Simulation summary

Task: estimate the DFT (PBEsol) result for a Se substitutional on Te in stannite Cu2HgSiTe4 (space group I-42m, no. 121) (1 out of 16).
Answer: substitution energy -0.3 eV

Task: estimate the DFT (r2SCAN) result for the (010) face of Cu2CdGeSTe3 (space group Cm, no. 8) (thickness t = 8.4 Å).
Answer: VBM depth below vacuum 5.2 eV

Q: What does DFT (r2SCAN) give for a neutral Pt vacancy in Pt2CuAl (space group Pmmm) (32-atom cell, from the pure elements)?
A: The formation energy is 2.0 eV.

Q: What does hybrid DFT (HSE06) give for a Ta substitutional on Ga in InGaZnO4 (space group R3m, no. 160) (1 out of 4)?
A: The calculated widest gap in the density of states around EF is 2.608 eV and the calculated E_gap (HOMO-LUMO) is 0.000 eV.
As measured, undoped InGaZnO4 (R-3m) has a band gap of 3.5 eV (single crystal).

Q: What does DFT (PBEsol) give for KNaSmTaO5 (space group P4/nmm, no. 129)?
A: The a is 5.656 Å and the unit-cell edge length c is 8.242 Å.

Q: What does rVV10 give for Ge2Te (space group P2_1/m, no. 11)?
A: The bulk modulus B is 36 GPa.

Q: What does HISS give for a Fe substitutional on Pd in Pd2CuAl (space group I4/mmm, no. 139) (10% Fe substitution)?
A: The average DOS within approximately ±0.4 eV of the Fermi level is 0.237 states/eV per atom, the DOS spin polarization near EF is -16.49 %, the net μ_spin per cell is 2.479 μ_B and the maximum local spin moment is 2.890 μ_B.

Q: What does HLE17 give for ordered Mg0.5Zn0.5RhGa (space group P-3m1, no. 164)?
A: The average DOS within approximately ±0.4 eV of the Fermi level is 0.412 states/eV per atom.

Q: What does DFT (PBEsol) give for Sc4Ir2Rh (space group R-3m, no. 166)?
A: The calculated E_gap is 0.0 eV.

Q: What does DFT (r2SCAN) give for a neutral Ir-on-Ni antisite in Ir2RhNiAl4 (space group P4mm) (32-atom cell)?
A: The average outward breathing displacement of the defect's nearest neighbours is 0.049 Å and the greatest distance moved by any host atom is 0.052 Å.

Q: What does BEEF-vdW give for a Cl substitutional on N in Ba2CoAgN (space group P4/mmm, no. 123) (1 out of 6)?
A: The average DOS within approximately ±0.4 eV of the Fermi level is 0.545 states/eV per atom.

Task: estimate the r2SCAN+D3(BJ) result for a neutral vacancy on the Cd sublattice (site 3 of 3) in ordered Cd0.75Zn0.25Te (space group Pm, no. 6) (32-atom supercell) (remark: doubtful: the moment doesn't fit the electron count, so bands are partly filled on this k-mesh).
Answer: net μ_spin per cell 1.242 μ_B and maximum local spin moment 0.164 μ_B

Q: What does hybrid DFT (HSE06) give for a neutral vacancy on the Ga sublattice in ordered In0.5Ga0.25Al0.25As (space group P-4m2, no. 115) (32-atom supercell)?
A: The calculated widest gap in the density of states around EF is 0.868 eV and the calculated E_gap (HOMO-LUMO) is 0.000 eV.

Task: estimate the WC result for SnNi2Se3 (space group P-3m1, no. 164) (remark: doubtful: it includes the strain energy of another functional's geometry).
Answer: ΔHf -0.3 eV per atom

Q: What does DFT (PBEsol) give for the (11-20) face of CsHgInCl6 (space group P312, no. 149) (thickness t = 6.8 Å)?
A: The EA is 4.2 eV.

Q: What does DFT (PBEsol) give for the (10-10) face of Y3PtAl3Si2 (space group P-62m, no. 189) (thickness t = 11.8 Å)?
A: The γ_surf is 1.3 J m⁻².

Task: estimate the DFT (r2SCAN) result for NaSrCuF6 (space group P312, no. 149).
Answer: a 5.436 Å and unit-cell edge length c 5.064 Å

Task: estimate the BEEF-vdW result for the (10-10) face of Ni2Zn2Ge (space group P-3m1, no. 164) (thickness t = 3.4 Å).
Answer: electron work function 4.6 eV

Task: estimate the DFT (LDA) result for Zr3N2 (space group R-3c).
Answer: average DOS within approximately ±0.4 eV of the Fermi level 0.494 states/eV per atom

Task: estimate the DFT (PBEsol) result for TaTiSi3C5 (space group Cm).
Answer: ΔHf 0.0 eV per atom

Task: estimate the DFT (PBEsol) result for AgBr3 (space group R-3m, no. 166).
Answer: ΔHf -0.3 eV per atom

Q: What does hybrid DFT (HSE06) give for the (001) face of Pt5Cu6Zn (space group Immm, no. 71) (thickness t = 5.7 Å)?
A: The electron work function is 5.0 eV.

Task: estimate the DFT (r2SCAN) result for the (11-20) face of ordered Mg0.25Zn0.75S0.25Se0.75 (space group P3m1, no. 156) (thickness t = 4.0 Å).
Answer: VBM depth below vacuum 6.5 eV

Task: estimate the vdW-DF-C09 result for Sc4Zn3Al (space group R-3m) (remark: doubtful: it includes the strain energy of another functional's geometry).
Answer: ΔHf -0.4 eV per atom